single Ru adatom at an A step (square microfacet) of Ru(0001) whose edge carries W in every third site / RPBE (remark: the same calculation in r2SCAN+rVV10 missed its lab check on metal adatoms; the added element's arrangement is assumed) / ΔE_ads at the bottom of the step, from the free atom (negative for exothermic adsorption) -5.910 eV
Ag at the Ru/TiN coincidence phase boundary, (0001) plane of Ru against the N-terminated (111) plane of TiN, solute coverage 1 atom per 1.01 nm², 16:13 coincidence cell, 13.9° rotation, TiN strained 0.3% and 0.3% / RPBE (remark: the same calculation in r2SCAN missed its lab check; an idealized interface, with no sites tried inside the TiN) / Rice-Wang change in cleavage work per impurity atom (negative when embrittling), impurity left on the TiN side of the cleaved interface -0.81 eV
titanium silicocarbide [P6₃/mmc], Sb_Ti, most stable of the symmetry-inequivalent sites / PBEsol on r²SCAN geometries (remark: not checked against measurements) / defect formation energy of dissolved Sb, chemical potentials fixed by bulk Sb and bulk Ti 5.55 eV
Si dangling bond back-bonded to two Si atoms and one O atom near the interface of a Si(001)/SiO₂/Al-doped HfO₂ stack, 0.4 Å into the Si from interface 4, the lower (001) face of Si against SiO2, total charge 0, reaction: Si• + H2 → Si-H + H / HISS (remark: one path at one site in one model; the released atom ends up bonded, not free; an end point may not be fully relaxed; the path dips below its start; the reactants have a lower arrangement; the same calculation in HSE06 missed its lab check) / forward activation energy 0.74 eV / reaction energy -0.22 eV
added argon atom in amorphous Ti₃₇Al₂₇C₃₆, mean over cells, most stable site half filled in equilibrium with ideal Ar gas / RPBE on rescaled r²SCAN geometries (remark: not checked against measurements; a site's energy may be too low, if the glass itself settled; a most stable site has a host atom moved to another place, and a lower one may have been missed; the glass itself settled at a site, which makes this unsure; a learned potential made the glass) / decadic logarithm of the 25 °C gas pressure in bars 72.7 / decadic logarithm of the 100 °C gas pressure in bars 59.4 / decadic logarithm of the 400 °C gas pressure in bars 35.8
lithium- and gallium-codoped wurtzite ZnO, with 16.7% and 16.7% of cation sites occupied, respectively, σ = 0, monodomain, single SQS configuration, Zn₃₂Li₈Ga₈O₄₈ / r2SCAN meta-GGA (remark: the same calculation in r2SCAN+rVV10 missed its lab check) / piezoelectric charge constant d33 12.4 pm/V / piezoelectric charge constant d31 -5.8 pm/V / piezoelectric charge constant d15 -12.1 pm/V / effective d33,f of a film clamped by its substrate, along c 6.94 pm/V
unsupported (101) nanosheet comprising 6 cationic layers of t-ZrO₂ (P42/nmc), orientation given for a 3.6 × 3.6 × 5.2 Å bulk cell, uncapped, neodymium doping in the outermost cation plane, 2 Nd in place of Zr with 1 oxygen vacancy per 45 Å² cell / one-shot HSE06 on r²SCAN+rVV10 orbitals and geometries (remark: not checked against measurements) / solution energy of Nd taking up hexagonal Nd₂O₃ and giving off monoclinic ZrO₂ -1.008 eV per Nd
corundum (aluminum oxide), (N_O–F_O) defect complex, defect charge +1, electron spin 1/2, point symmetry ~C1 / HSE06 hybrid DFT / net spin magnetization summed over all Al sites 0.03 electrons / net spin magnetization summed over all F sites 0.00 electrons / net spin magnetization summed over all N sites 0.81 electrons / net spin magnetization summed over all O sites 0.15 electrons